Simulation summary

When Sn5Ge4Pb3 (P3m1) is calculated with r2SCAN (remark: without LO-TO splitting), the ω_max(Γ) is 233 cm⁻¹.
When Sc3ZnO (Pm-3m) is calculated with r2SCAN+rVV10, the volume is 16.3 Å^3/atom.
We ran r2SCAN on RuCuAl4 (R-3m, #166) and found that its E_f is -0.29 eV/atom.
We ran SevenNet-0 (machine-learned potential) on CsAgPbF6 (P312) and found that its E_f is -1.98 eV/atom.
We ran PET-MAD-S 1.6 (machine-learned potential) on HfSi3C4 (P-4m2, #115) (remark: doubtful: the cell is unstable against strain in DFT) and found that its elastic modulus C44 is 47.47 GPa, its Poisson's ratio (Hill) is 0.318, its longitudinal sound speed in the polycrystalline material is 7.351 km/s, its transverse wave speed cT in a polycrystalline solid is 3.795 km/s and its Debye temperature derived from elastic moduli is 558.8 K.
When La3MgN (P4/mmm, #123) is calculated with HSE06, the near-Fermi-level density of states (DOS, window half-width ≈ 0.2 eV) is 0.859 states/eV per atom.
When Ir4Bi4TeSe3 (R3) is calculated with optB88-vdW, the electron effective mass m* is 0.22 mₑ.
When VCr2W3Pt6 (C2/m) is calculated with PBEsol, the magnetization M is 0.27 Bohr magnetons per atom.
We ran PBEsol on CsAuF6 (R-3, #148) and found that its lowest zone-center optical phonon frequency (negative if imaginary) is 49.65 cm⁻¹, its average high-frequency dielectric constant is 2.463, its directionally averaged long-wavelength refractive index is 1.569 and its birefringence n∥ − n⊥ relative to the optic axis is 0.018.
We ran r2SCAN on ZrGe2O6 (P-31m, #162) (+6.75% shear strain between [11-20] and [0001]) (remark: without LO-TO splitting) and found that its ω_max(Γ) is 803 cm⁻¹.
We ran LDA on InGaAsSb (R3m) (remark: doubtful: it includes the strain energy of another functional's geometry) and found that its E_f is -0.13 eV/atom.
When Ag2HgSbTe4 (I-42m, #121) is calculated with r2SCAN (remark: without LO-TO splitting), the ω_max(Γ) is 151 cm⁻¹.
We ran r2SCAN on RhPdZnGe (P4mm, #99) and found that its near-Fermi-level density of states (DOS, window half-width ≈ 0.2 eV) is 0.483 states/eV per atom, its Fermi-surface average of vF is 4.097 10⁵ m/s, its orientationally averaged unscreened plasma frequency is 4.587 eV, its ωp (basal plane) is 5.037 eV, its bare c-axis plasma frequency ωp,c is 3.515 eV and its orientationally averaged ρλ figure of merit is 12.61 10⁻¹⁶ Ω m².
When Ba2Nb2O7 (C2/m) (-1.5% uniaxial strain along [010]) is calculated with PBEsol, the strain energy per atom is 0.280 meV per atom and the uniaxial tensile stress (negative in compression) is -0.291 GPa.
We ran r2SCAN on ScGa2AlN4 (I-4) and found that its electron effective mass m* is 0.42 mₑ.
We ran r2SCAN+rVV10 on HfSnS4 (P3m1, #156) (+1.5% biaxial strain in the (0001) plane) and found that its strain energy per atom is 5.154 meV per atom and its direction-averaged in-plane stress σip (positive for tension) is 2.428 GPa.